| Formula | Space group | Method | Result |
|---|---|---|---|
| L12 Pd3Ti | - | PBEsol+DMFT | maximum dynamically screened moment of a d shell in the paramagnetic state 0.206 μ_B; max. d-shell μ_inst 1.603 μ_B; effective mass enhancement 1.225 |
| trigonal Al2GaIn3P6 | P3m1 | PBEsol | compression modulus 75 GPa |
| monoclinic ZnMgSSe | Cc | LDA | Mg2SSe–Zn2SSe mixing energy (I-42d endmembers as reference) 18.08 meV/atom |
| AuZn3 | P63/mmc | HSE12s | density of states within about 0.2 eV of the Fermi energy 0.209 states/eV per atom |